Calculated properties

compound  space group  system  functional  remark  result
CsAg3Se2  C2/m  -  HSEsol  -  calculated E_gap 0.89 eV
Sc2HfGa  P4/mmm  -  PBEsol+SOC  doubtful  Fermi-surface average of vF 2.725 10⁵ m/s
β-PbO  Pbcm  Na atom occupying a Pb lattice site, 1 in 16  GGA-PBEsol  doubtful: it includes the strain energy of another functional's geometry  energy of substitution 0.66 eV
BeCdSe2  Pna21  Sb atom occupying a Se lattice site (site 1 of 2), 1 in 16  GGA-PBEsol  -  total spin magnetic moment of the cell 1 Bohr magnetons; maximum site-projected spin moment 0.182 Bohr magnetons
Sr2UCoO6  Fm-3m  -  PBEsol+U  -  maximum site-projected spin moment 2.365 Bohr magnetons
U2PtC2  I4/mmm  Sr atom occupying a U lattice site, 1 in 10  r²SCAN  -  density of states within about 0.4 eV of the Fermi energy 0.957 states/eV per atom; DOS spin polarization near EF 62.01 %; total spin magnetic moment of the cell 12.81 Bohr magnetons; maximum site-projected spin moment 1.540 Bohr magnetons
Ti6TaAlC4  P-6m2  neutral interstitial O atom, 48-atom cell, from the pure elements  mBEEF  doubtful: it includes the strain energy of another functional's geometry  defect formation enthalpy ΔHf -5.00 eV
TiNbC  R3m  neutral Ti vacancy (site 1 of 2), 24-atom cell, from the pure elements  HSE  doubtful: it includes the strain energy of another functional's geometry  defect formation enthalpy ΔHf 4.35 eV
TaNb4Ga3(101) surface  I4/mcm  11.3 Å film  HSE  doubtful: it includes the strain energy of another functional's geometry  E_surf 2.36 J m⁻²
BaAuSn  P-6m2  -  HSE  -  density of states within about 0.2 eV of the Fermi energy 0.391 states/eV per atom; Fermi-surface average of vF 5.982 10⁵ m/s
MnBi2S4  I41/amd  Fe atom occupying a Mn lattice site, 1 in 4  GGA-PBEsol  -  lattice constant a 7.830 Å; c-axis length 11.06 Å; average distance from the dopant site to its 4 nearest neighbors 2.262 Å; atomic volume change ΔΩ/Ω0 -1.123 %
Lu2SnCl2  P-3m1  -  rev-vdW-DF2  -  ΔEf -1.46 eV atom⁻¹
CaIr4Si2  P42/mnm  -  MS-B86bl  doubtful: it includes the strain energy of another functional's geometry  ΔEf -0.59 eV atom⁻¹
Sr2LaInTe4  P2/m  neutral Te vacancy (next to 1 In, 2 La and 3 Sr), 32-atom cell  r²SCAN  doubtful: the moment doesn't fit the electron count, so bands are partly filled on this k-mesh  total spin magnetic moment of the cell 0.669 Bohr magnetons; maximum site-projected spin moment 0.095 Bohr magnetons
IrAg2Zn5  C2/m  Fe atom occupying an Ir lattice site, 1 in 4  r2SCAN+rVV10  doubtful  total spin magnetic moment of the cell 2.481 Bohr magnetons
Li2Cu2TiS4(001) surface  I-42m  11.2 Å film  GGA-PBEsol  -  E_surf 0.45 J m⁻²
Sr2PdAu5Ga2  P4mm  -  GGA-PBEsol  -  ΔEf -0.55 eV atom⁻¹
Y3PtAl3Ge2  P-62m  -  r2SCAN+SOC  -  density of states within about 0.4 eV of the Fermi energy 0.378 states/eV per atom
CoNi5S8  I-4m2  neutral Ni vacancy defect (4-fold site), 28-atom cell  PBEsol+DMFT  -  maximum dynamically screened moment of a d shell in the paramagnetic state 0.296 Bohr magnetons; maximum instantaneous local moment of a d shell 1.556 Bohr magnetons
Cu2ZnGeS2Se2  P1  -  PET-OMAD-S (machine-learned potential)  -  average volume per atom 19.7 Å³ per atom
ordered PbS0.2Se0.6Te0.2(010) surface  Cm  6.5 Å film  HSE  -  calculated direct band gap 1.375 eV
Nb3V2W3  Cmmm  -  GGA-PBEsol  -  aggregate compressional wave velocity VP 5.000 km s⁻¹; polycrystalline transverse sound velocity 2.149 km s⁻¹; ΘD (elastic) 288.9 K
ordered Ti2TaMo0.5W0.5Al8  Pm  -  GAM  doubtful: the cells may differ in a second way, such as a distortion that only some of them made, so their differences needn't come from the stated change  density of states within about 0.4 eV of the Fermi energy 0.549 states/eV per atom; mixing enthalpy with respect to Amm2 Ti2TaMoAl8 and Amm2 Ti2TaWAl8 -1.114 meV per atom
B2 CoAl  Pm-3m  B atom occupying an Al lattice site, 3.12% B  r²SCAN  -  lattice constant a 2.813 Å; average distance from the dopant site to its 8 nearest neighbors 2.323 Å; atomic volume change ΔΩ/Ω0 -1.047 %